Within r²SCAN + SOC, n-type carriers in Rb2KRhF6 (space group Fm-3m) is found to have a thermoelectric power (TEP) at 600 K with doping of 1e+18 per cubic centimetre of -798 uV/K, a thermoelectric power (TEP) at 600 K with doping of 1e+19 per cubic centimetre of -600 uV/K, a thermoelectric power (TEP) at 600 K with doping of 1e+20 per cubic centimetre of -402 uV/K and a thermoelectric power (TEP) at 600 K with doping of 1e+21 per cubic centimetre of -204 uV/K.
Valence-band holes in Ag2Mg2TeO6 (space group C2/m) was studied in r²SCAN + SOC, where its thermoelectric power (TEP) at 600 K with doping of 1e+18 per cubic centimetre equals 690 uV/K, its thermoelectric power (TEP) at 600 K with doping of 1e+19 per cubic centimetre equals 492 uV/K, its thermoelectric power (TEP) at 600 K with doping of 1e+20 per cubic centimetre equals 296 uV/K and its thermoelectric power (TEP) at 600 K with doping of 1e+21 per cubic centimetre equals 118 uV/K.
Within HSE06 + SOC, holes in CeHf3O8 (space group P-1) is found to have a thermoelectric power (TEP) at 600 K with doping of 1e+18 per cubic centimetre of 775 uV/K, a thermoelectric power (TEP) at 600 K with doping of 1e+19 per cubic centimetre of 577 uV/K, a thermoelectric power (TEP) at 600 K with doping of 1e+20 per cubic centimetre of 379 uV/K and a thermoelectric power (TEP) at 600 K with doping of 1e+21 per cubic centimetre of 186 uV/K.
Within r²SCAN + SOC, valence-band holes in BaIn2F8 (space group C2/m) (remark: The holes are so heavy that they may hop rather than move in bands, which the calculation assumes) is found to have a thermoelectric power (TEP) at 600 K with doping of 1e+18 per cubic centimetre of 802 uV/K, a thermoelectric power (TEP) at 600 K with doping of 1e+19 per cubic centimetre of 603 uV/K, a thermoelectric power (TEP) at 600 K with doping of 1e+20 per cubic centimetre of 404 uV/K and a thermoelectric power (TEP) at 600 K with doping of 1e+21 per cubic centimetre of 202 uV/K.